First-principles data

At the r2SCAN+rVV10 level, ClO2Rb5 (space group I4/mcm, No. 140) shows a mean Bader atomic volume of rubidium of 26.7 Å³, a mean Bader atomic volume of oxygen of 20.1 Å³ and a mean Bader atomic volume of chlorine of 36.7 Å³.
According to DFT-r2SCAN, Au2In3PtScY2 (space group Amm2, No. 38) has an Y 4d orbital occupancy per atom of 2.1, an occupied Y 4d band center relative to the Fermi level of -2.48 eV, a Sc 3d orbital occupancy per atom of 1.7, an occupied Sc 3d band center relative to the Fermi level of -1.93 eV, a Pt 5d orbital occupancy per atom of 9.0 and an occupied Pt 5d band center relative to the Fermi level of -3.48 eV.
At the r2SCAN+U+rVV10 level, Cl6Cr2Tl (space group P2_1/m, No. 11) shows a magnetic moment on the chromium atom of 3.14 μB.
At the r2SCAN+rVV10 level, Bi3Sr (space group C2/m, No. 12) shows a mean interband ε″ (800–2500 nm) of 22.
At the DFT-r2SCAN level, AcNPRh (space group P4/nmm, No. 129) shows a shortest P–N bond length of 1.70 angstrom, a shortest Rh–P bond length of 2.38 angstrom and a shortest Ac–N bond length of 2.60 angstrom.
At the DFT-r2SCAN level, CoIrMnSn (space group F-43m, No. 216) shows an optical reflectivity R at 450 nm of 49 %, an optical reflectivity R at 550 nm of 44 %, an optical reflectivity R at 633 nm of 40 % and an optical reflectivity R at 650 nm of 39 %.
According to DFT-r2SCAN, FeLa2Sn2 (space group C2/m, No. 12) has a 5d-projected local density of states at the Fermi level per eV per lanthanum atom of 0.55, a 4f-projected local density of states at the Fermi level per eV per lanthanum atom of 0.056, a 3d-projected local density of states at the Fermi level per eV per iron atom of 0.61, a 5s-projected local density of states at the Fermi level per eV per tin atom of 0.012 and a 5p-projected local density of states at the Fermi level per eV per tin atom of 0.17.
At the DFT-r2SCAN level, Ba4O10Tc3 (space group I4/mmm, No. 139) shows an average Bader charge of Ba of 1.57 e, an average Bader charge of Tc of 2.07 e and an average Bader charge of O of -1.25 e.